Simulation summary

- Cu3 F12 Mn1 Rb4 in Amm2: r²SCAN net magnetization 0.2 μ_B/atom
- ordered AlAs₀.₅Sb₀.₅ in R3m, (0001)-plane biaxial strain: +1.6%, cell clamped out of plane: PBE (remark: doubtful: the gap is so narrow that the bands may be inverted) electron band mass 0.06 m₀
- Hg2SnS3 in P-3m1, on the lattice of Cd2SnS3: PBEsol mean nearest-neighbour (NN) spacing 2.745 Å, average nearest-neighbor distance at the 6-coordinate Hg site 2.753 Å
- Bi1 In1 in Fm-3m: r²SCAN average DOS within approximately ±0.2 eV of the Fermi level 0.624 states/eV per atom, mean Fermi velocity ⟨v_F⟩ 10.66 10⁵ m/s